Computed values

BeCu2F4 (I-42m)
functional: PET-MAD-S 1.6 (machine-learned potential)
energy of formation: -2.04 eV per atom

Al6N3As2Sb (Cm, no. 8)
functional: r2SCAN
energy of formation: -0.68 eV per atom

Ga2Co5Mn (I4/mmm, no. 139)
functional: PBEsol
energy of formation: -0.11 eV per atom

MoTlOF2 (P4/mmm)
functional: MS0
remark: doubtful: it includes the strain energy of another functional's geometry
energy of formation: -1.59 eV per atom